{"compound": "Pd2Au4In5Sn3", "space_group": "P1, triclinic", "method": "PET-OMAD-S (machine-learned potential)", "remark": "doubtful: the cell and its end members may not have kept one structure", "mixing enthalpy with respect to C2/m PdAu2Sn4 and C2/m PdAu2In4 [meV atom⁻¹]": 1.798}